1. Ta3NiS6 (P6322), Mn substituting for Ni, 1 in 4: PBEsol (remark: doubtful: the run may have ended in a false, metastable or unconverged electronic or spin state) a 5.691 Å, unit-cell parameter c 11.65 Å, average nearest-neighbor distance at the 6-coordinate dopant site 2.274 Å, relative change in volume per atom -0.756 %
2. A15 Mo3Si: AM05 density of electronic states g(E) within roughly 0.4 eV on either side of the Fermi level 0.493 states/eV per atom
3. B1 F5 Li2 (I4_1/amd, No. 141), point defect V(F)^{×} (4-fold site), 32 atoms per supercell: r2SCAN net spin magnetic moment per cell 1 Bohr magnetons, maximum local spin moment 0.012 Bohr magnetons
4. Al4 In1 P3 Sb2 (R3m, No. 160), point defect Ga(In), 1 out of 4: PBEsol substitution energy -0.21 eV
5. FeTi2O5 (P-1): MS0 maximum local spin moment 3.632 Bohr magnetons
6. S1 Se3 Zn4 (P-43m, No. 215), point defect As(S), 1 out of 4: r2SCAN+rVV10 substitution energy 2.57 eV
7. MgHfAs2 (R-3m): HISS+SOC theoretical E_gap 0.00 eV
8. Ga6N3As2Sb (Cm), Ge substituting for Ga (site 4 of 6), 1 in 18: PBEsol density of electronic states g(E) within roughly 0.4 eV on either side of the Fermi level 0.058 states/eV per atom
9. Sn4SbP2 (R-3m): HSE06 density of electronic states g(E) within roughly 0.4 eV on either side of the Fermi level 0.302 states/eV per atom
10. Co3 Ni1 Pt3 (R3m, No. 160), point defect Pd(Pt) (next to 3 Ni and 9 Pt), 8.33% Pd-doped: PBEsol density of electronic states g(E) within roughly 0.4 eV on either side of the Fermi level 1.154 states/eV per atom, spin polarisation of the electronic states near the Fermi level -55.44 %, net spin magnetic moment per cell 27.32 Bohr magnetons, maximum local spin moment 1.942 Bohr magnetons
11. delafossite PdCoO2, (11-20) slab, 8.4 Å thin film: LDA density of electronic states g(E) within roughly 0.2 eV on either side of the Fermi level 0.609 states/eV per atom, spin polarisation of the electronic states near the Fermi level -27.63 %, maximum local spin moment 1.386 Bohr magnetons
12. Au1 V8 (I4/mmm, No. 139): PET-OMat-S (machine-learned potential) enthalpy of formation -0.05 eV/atom